Simulation summary

formula & space group & system & method & strain energy E$_s$ [meV/atom] & half-trace of the in-plane stress tensor (compression negative) [GPa] \\
\hline
AgAlSe2 & P-4m2 & +2.4% biaxial strain in the (001) plane & PBEsol & 4.389 & 1.328 \\
rock-salt NaF & Fm$\bar{3}$m, no. 225 & under biaxial strain of -1.5% in the (111) plane & r²SCAN & 1.975 & -1.566 \\